First-principles data

Within HSE06 hybrid DFT, the neutral Sn vacancy in Pd8InSn2 (No. 71) (supercell of 33 atoms) is found to have a density of states within about 0.4 eV of the Fermi level of 0.281 states/eV per atom.
Within r2SCAN meta-GGA, a Hf dopant on a Ti site in Heusler TiPd2Al (No. 225) (1 out of 8) is found to have a lattice constant a of 6.233 Å, a mean distance from the doped site to its 8 nearest neighbours of 2.756 Å and a change in volume per atom of 1.110 %.